Q: What does HSE give for Be on Al's site next to Mg on Al's site in wurtzite AlN [P63mc] (charge -1, spin 1/2, about Cs symmetry, nucleus: N with 4 Al at 1.88 to 1.90 Å, 2.92 Å from the atom with the most spin, mean of 2 alike) (remark: the sign means little, as η is near 1)?
A: The ¹⁴N nuclear quadrupole coupling constant is 0.13 MHz and the η$_{Q}$ is 0.90.